Simulation summary

WC gives SrCu2Sn2 [C2/m] (+2% uniaxial strain along [001]) a density of states within about 0.2 eV of the Fermi energy of 0.389 states/eV per atom.
MS1 gives V2Pt [Fmmm] (on the lattice of V2Ni) a density of states within about 0.2 eV of the Fermi energy of 0.874 states/eV per atom and an average electron speed at the Fermi level of 3.823 10⁵ m/s.
LDA (VWN) gives Ti6AlSi [P-6m2] a density of states within about 0.2 eV of the Fermi energy of 0.801 states/eV per atom.
BEEF-vdW predicts that AgInSe [Cmcm] (on the lattice of KInSe) has a density of states within about 0.2 eV of the Fermi energy of 0.132 states/eV per atom.
r2SCAN+rVV10 gives Mo2S2SeTe [P3m1] a density of states within about 0.2 eV of the Fermi energy of 0.333 states/eV per atom.
r2SCAN+SOC gives W2NbC2Si [Amm2] a density of states within about 0.2 eV of the Fermi energy of 0.396 states/eV per atom.
HSE06 gives Te [Pm-3m] a density of states within about 0.2 eV of the Fermi energy of 0.441 states/eV per atom and an average electron speed at the Fermi level of 19.60 10⁵ m/s.
PBEsol predicts that PtPdTe3S [P3m1] has a density of states within about 0.2 eV of the Fermi energy of 0.513 states/eV per atom.
HSE06 predicts that Sn3Ge5 [P-4m2] has a density of states within about 0.2 eV of the Fermi energy of 0.011 states/eV per atom.
HISS+SOC gives Ti2Cu2Si2AsP [P4mm] a density of states within about 0.2 eV of the Fermi energy of 0.204 states/eV per atom.
MS2 predicts that L1₁-ordered PtCu has a density of states within about 0.2 eV of the Fermi energy of 0.422 states/eV per atom and an average electron speed at the Fermi level of 7.472 10⁵ m/s.
HSE06 gives W5Mo4 [I4/mmm] (at 5 GPa) a density of states within about 0.2 eV of the Fermi energy of 0.365 states/eV per atom.
rMS-RPBEl predicts that PdAgCu [P3m1] has a density of states within about 0.2 eV of the Fermi energy of 0.409 states/eV per atom and an average electron speed at the Fermi level of 7.451 10⁵ m/s.
LDA gives FeGe2 [I4/mcm] (-0.8% uniaxial strain along [001]) a density of states within about 0.2 eV of the Fermi energy of 0.541 states/eV per atom, a spin polarisation near the Fermi level of -25.85 %, a largest single-site spin moment (m_max) of 1.164 μB, a strain energy of 0.712 meV per atom and a uniaxial stress σ (positive in tension) of -2.223 GPa. Experiment gives unstrained FeGe2 (I4/mcm) an ordered moment of 1 μB (for Fe, 4.2 K, approximate).
HSE06 gives α′-Ag3In [Pm-3m] (-0.5% uniaxial strain along [111]) a density of states within about 0.2 eV of the Fermi energy of 0.244 states/eV per atom and an average electron speed at the Fermi level of 14.25 10⁵ m/s.
r2SCAN+SOC predicts that Ti5VNiPd [Pmm2] (+1.5% biaxial strain in the (100) plane) has a density of states within about 0.2 eV of the Fermi energy of 1.046 states/eV per atom, a strain energy of 5.489 meV per atom and a half-trace of the in-plane stress tensor (compression negative) of 3.750 GPa.